monoclinic Ca8Ge15OsO40 in Pm was studied in r2SCANh, where its volume equals 10.8 Å³ per atom.

triclinic Al2Ge3O9 in P-1 (carriers: electrons) was studied in HSE06 with spin-orbit coupling where it matters, over all directions, where its electron effective mass equals 0.35 electron masses.

Within DFT-r2SCAN, the (001) surface of Li4Pt21Cu14 in C2/m is found to have a surface energy of 0.91 J/m².

GeIr2O6 in P-421m was studied in DFT-r2SCAN, where its shear modulus equals 121 GPa and its Young's modulus equals 316 GPa.

Within RPBE, the (010) surface of Au3Al8 in Cmmm (slab: large) is found to have an adsorption energy of O by RPBE of -2.19 eV.

NaB3N in P-3m1 was studied in DFT-r2SCAN, where its magnetic moment equals 0.00 μB per atom.

Within r2SCAN+rVV10, defect chalcopyrite ZnAl2Se4 is found to have a density of 4.35 g/cm³, an energy above competing phases of -28 meV/atom and a cohesive energy of 3.83 eV/atom. As measured, it has a density of 4.37 g/cm³ (chalcopyrite type).

Within the study of adsorption in BEEF-vdW (on RPBE's structures), a (001) slab of triclinic Nb10O23 in P-1 (slab: large) is found to have a spread of the adsorption energy of H over BEEF-vdW's ensemble of 0.10 eV.

orthorhombic Cu2O in Cccm was studied in r2SCAN+U+rVV10, where its formation energy equals -0.54 eV per atom. Experimentally, Cu2O (Pn-3m) has a formation enthalpy of -169 kJ/mol (298 K).

Within DFT-r2SCAN, tetragonal Ti4Al2Te in P4/nmm is found to have a formation energy of -0.48 eV per atom.

A (10-1) slab of tugarinovite (MoO2) was studied in DFT-r2SCAN, where its adsorption energy of whole H2 in r2SCAN equals -0.29 eV.

Within DFT-r2SCAN, a (010) slab of orthorhombic Sc2Si3S in Cmcm is found to have a surface energy of 0.48 J/m².